ClN2ScV2 (P-6m2, hexagonal) | PET-MAD-S 1.6 (machine-learned potential) | shear modulus (Hill average): 92.32 GPa | Young's modulus (Hill average): 230.4 GPa | elastic constant C11: 249.9 GPa | elastic constant C12: 22.65 GPa | elastic constant C13: 126.0 GPa | elastic constant C33: 468.8 GPa
AlNi2Ti (Fm-3m, cubic) | PBEsol | volume: 12.4 Å³/atom